{"compound": "Sc2LiGa2", "space_group": "#127", "method": "HISS", "electronic density of states near the Fermi level (within about 0.2 eV) [states/eV per atom]": 0.544}
{"compound": "CrMnO3", "space_group": "#33", "method": "DFT-r2SCAN", "maximum spin magnetic moment on a single atom [μB]": 3.920}
{"compound": "Sn4SiS4Se6", "space_group": "P3m1", "method": "HSE06+D3", "average volume per atom [Å^3/atom]": 24.3}
{"compound": "Tl2GeClBr3", "space_group": "#71", "method": "WC", "effective mass of electrons [m0]": 0.14}
{"compound": "ScInPbBr6", "space_group": "#149", "method": "WC", "remark": "doubtful", "effective mass of electrons [m0]": 2.38}
{"compound": "Ca2SnGeO6", "space_group": "#87", "method": "DFT-r2SCAN", "effective mass of electrons [m0]": 0.34}
{"compound": "Sc3Cu2Ag3", "space_group": "#189", "method": "DFT (LDA)", "computed electronic band gap [eV]": 0.00}
{"compound": "CaCu2O3", "space_group": "#59", "system": "ε_biax = +1% in the (001) plane, all other strains zero", "method": "r²SCAN+D3(BJ)-ATM", "electronic density of states near the Fermi level (within about 0.4 eV) [states/eV per atom]": 0.282, "energy difference ΔE with respect to the unstrained lattice [meV per atom]": 1.919, "mean in-plane normal stress in the tension-positive convention [GPa]": 2.492}
{"compound": "Sc3Cu3SeS5", "space_group": "#157", "method": "DFT-PBEsol", "hole eff. mass (directional harmonic avg.) [m0]": 0.424}
{"compound": "TiSn3SSe7", "space_group": "#6", "method": "r²SCAN+D3(BJ)", "ΔE_f [eV/atom]": -0.64}
{"compound": "Na2SnBrI3", "space_group": "I4mm", "system": "at 6 GPa", "method": "DFT-PBEsol", "average volume per atom [Å^3/atom]": 32.6}
{"compound": "MgZnTe2", "space_group": "P3m1", "method": "DFT (LDA)", "average volume per atom [Å^3/atom]": 30.3}